{"formula": "non-crystalline PbO-Nb2O5-HfO2-Bi2O3 (molar ratio 54.5:16.4:24.2:4.8)", "xc": "r2SCAN+rVV10", "remark": "a learned potential made the glass", "harmonic vibrational heat capacity per unit mass at 500 K [J g⁻¹ K⁻¹]": 0.307, "harmonic vibrational heat capacity per unit mass at 600 K [J g⁻¹ K⁻¹]": 0.315}
{"formula": "amorphous Si61N39 at 2.618 g/cm³", "xc": "r2SCAN with HSE06's shift", "remark": "a learned potential made the glass; this method failed a lab check: refractive index", "real part of the refractive index at 633 nm": 3.200}
{"formula": "Al2O3 glass", "case": "Pt-on-Al substitution, mean over sites", "xc": "HSE06", "remark": "this method missed its lab check; a learned potential made the glass; only 2 of 6 sites gave a value", "-1 → -2 charge transition level above the valence band top, atoms fixed in the relaxed structure of charge state -1 [eV]": 5.82, "energy separation from the vertical -1 → -2 level up to the conduction band edge [eV]": -0.44}
{"formula": "IGZO glass (In:Zn:Ga = 34:34:32)", "xc": "r2SCAN+rVV10", "remark": "a learned potential made the glass", "material density [g cm⁻³]": 5.940, "E [GPa]": 100.154, "avg. CN of cations": 4.812, "avg. bond length [Å]": 2.028, "formation energy per atom [eV/atom]": -1.781}
{"formula": "non-crystalline Bi2O3-ZrO2-ZnO (molar ratio 38.9:37.5:23.6)", "xc": "r2SCAN+rVV10", "remark": "a learned potential made the glass", "material density [g cm⁻³]": 7.271, "E [GPa]": 61.710, "avg. CN of cations": 5.157, "avg. bond length [Å]": 2.184, "formation energy per atom [eV/atom]": -2.051}
{"formula": "zirconium lanthanum oxide glass (Zr0.6La0.4O1.8)", "xc": "r2SCAN+rVV10", "remark": "a learned potential made the glass", "material density [g cm⁻³]": 5.76}
{"formula": "amorphous B54N46 at 2.151 g/cm³", "xc": "r2SCAN+rVV10", "remark": "a learned potential made the glass", "mean Z*_B [e]": 1.80, "mean Z*_N [e]": -2.12}
{"formula": "Se-Ge-Ga glass (24 at.% Ge and 12 at.% Ga, balance Se)", "xc": "r2SCAN+rVV10", "remark": "a learned potential made the glass", "harmonic vibrational heat capacity per unit mass at 100 K [J g⁻¹ K⁻¹]": 0.218, "harmonic vibrational heat capacity per unit mass at 150 K [J g⁻¹ K⁻¹]": 0.265, "harmonic vibrational heat capacity per unit mass at 200 K [J g⁻¹ K⁻¹]": 0.288, "harmonic vibrational heat capacity per unit mass at 250 K [J g⁻¹ K⁻¹]": 0.301, "harmonic vibrational heat capacity per unit mass at 300 K [J g⁻¹ K⁻¹]": 0.308, "harmonic vibrational heat capacity per unit mass at 400 K [J g⁻¹ K⁻¹]": 0.316}